{"formula": "cubic samarium rhodium carbide SmRh₃C", "sg": "Pm3̄m", "xc": "r2SCAN", "electron-phonon resistivity at 300 K [μΩ·cm]": 22.0}
{"formula": "ZrMnP", "sg": "Pnma", "xc": "PBEsol", "electron-phonon resistivity at 300 K [μΩ·cm]": 86.0}